Computed values

compound; symmetry; case; method; remark; result
o-Zr₃N₄; -; N vacancy defect, 4c site (0.01, 0.25, 0.77); HSE06; further charges may be stable; "transition level above valence band (+3/+2) 1.18 eV; transition level below conduction band (+3/+2) 0.80 eV; transition level above valence band (+2/+1) 1.47 eV; transition level below conduction band (+2/+1) 0.51 eV"
ScVO2(SeO3)2; P21/c; Mo on V's site; r2SCAN with HSE06 band edges; -; "transition level above valence band (0/-1) 3.79 eV; transition level below conduction band (0/-1) 0.17 eV"
orthorhombic YF₃; -; substitutional Ca impurity at the Y site; DD-RSH-CAM; further charges may be stable; "transition level above valence band (0/-1) 3.38 eV; transition level below conduction band (0/-1) 10.18 eV"
KBePO₄; Pna2₁; substitutional Ga impurity at the Be site; HSE06; -; "transition level above valence band (+1/-1) 4.83 eV; transition level below conduction band (+1/-1) 2.38 eV"
MgGeTeO₆; P3̄1c; substitutional Sb impurity at the Te site; r2SCAN with HSE06 band edges; further charges may be stable; "transition level above valence band (0/-1) 1.72 eV; transition level below conduction band (0/-1) 3.01 eV"
CuGa3As2Te2; P-4m2; Ga on Cu's site; r2SCAN+rVV10 with HSE06 band edges; further charges may be stable; "transition level above valence band (+2/+1) 0.90 eV; transition level below conduction band (+2/+1) 0.03 eV; transition level above valence band (+1/0) 0.92 eV; transition level below conduction band (+1/0) 0.01 eV"
ordered Ga₀.₅Al₀.₅Sb; P4̄m2; substitutional Si impurity at the Ga site; r2SCAN+rVV10 with HSE06 band edges; -; "transition level above valence band (+1/0) 1.09 eV; transition level below conduction band (+1/0) 0.01 eV"
WSeS; P3̄m1; substitutional vanadium impurity at the W site; HSE06; -; "transition level above valence band (0/-1) 0.32 eV; transition level below conduction band (0/-1) 1.07 eV"
HfO₂; Pca2₁; substitutional Ti impurity at the Hf site next to a H interstitial; HSE06; "some electrons of Ti_Hf–H_i(-6) may be the host's own; Ti_Hf–H_i(-6) may not be converged"; "transition level above valence band (-3/-6) 5.91 eV; transition level below conduction band (-3/-6) 0.17 eV"
ordered Mg₀.₅Hg₀.₅SnP₂; I4̄; substitutional Al impurity at the Sn site, 2b position, fractional coordinates 0, 0, 0.5; HSE06; -; "transition level above valence band (0/-1) 0.03 eV; transition level below conduction band (0/-1) 1.32 eV"
CdAlAsSe; R3m; As vacancy; HSE06; further charges may be stable; "transition level above valence band (+3/+1) 0.53 eV; transition level below conduction band (+3/+1) 1.48 eV; transition level above valence band (+1/0) 1.25 eV; transition level below conduction band (+1/0) 0.76 eV; transition level above valence band (0/-1) 1.50 eV; transition level below conduction band (0/-1) 0.51 eV"
X1-Lu₂SiO₅; -; substitutional N impurity at the O site, at (0.29, 0.06, 0.3) on a 4e lattice site; r2SCAN with HSE06 band edges; -; "transition level above valence band (+1/0) 1.32 eV; transition level below conduction band (+1/0) 5.02 eV; transition level above valence band (0/-1) 2.29 eV; transition level below conduction band (0/-1) 4.06 eV"
FeAs4; C2221; Si on As's site, site 8c at 0.22 0.48 0.7; r2SCAN with HSE06 band edges; -; "transition level above valence band (0/-1) 0.02 eV; transition level below conduction band (0/-1) 1.48 eV"
tetragonal Sr₂MgWO₆; -; substitutional N impurity at the O site, at (0, 0, 0.26) on a 4e lattice site; HSE06; further charges may be stable; "transition level above valence band (+3/+2) 0.66 eV; transition level below conduction band (+3/+2) 3.80 eV; transition level above valence band (+2/-1) 1.61 eV; transition level below conduction band (+2/-1) 2.85 eV"
ferroelectric LiTaO₃; -; substitutional W impurity at the Ta site; HSE06; -; "transition level above valence band (+1/0) 4.04 eV; transition level below conduction band (+1/0) 1.36 eV; transition level above valence band (0/-1) 4.35 eV; transition level below conduction band (0/-1) 1.06 eV; transition level above valence band (-1/-2) 4.69 eV; transition level below conduction band (-1/-2) 0.71 eV"
ScWN3; R3c; Nb on W's site; HSE06; -; "transition level above valence band (+3/-1) 1.05 eV; transition level below conduction band (+3/-1) 1.39 eV"